Calculations on interstitial nitrogen (N_i) diffusion in nickel monosilicide in Pnma, orthorhombic (parallel to [100] (fastest direction), N2 pressure of 1 bar, dilute-solution approximation, ignoring compound precipitation) with r2SCAN+rVV10 + harmonic transition-state theory on rescaled r2SCAN geometries and vibrations (remark: not checked against measurements; one hop wasn't confirmed by a DFT saddle, so a barrier may be higher; reaching this path from the most stable site may cost more) yield a base-10 logarithm of the permeability in atoms per meter per second at 100 °C of -18.5, a base-10 logarithm of the permeability in atoms per meter per second at 400 °C of -2.6 and a base-10 logarithm of the permeability in atoms per meter per second at 800 °C of 4.9.

With PBE0-D3(BJ), we obtain for gaseous MgCp(nPr) a shortest Mg-C bond length (center to ligand) of 2.096 Å, a max. Mg-C bond length (central atom to ligand) of 2.329 Å, a central Mg atomic charge from intrinsic atomic orbitals of 1.53 e and a Bader charge of the central Mg atom of 1.60 e.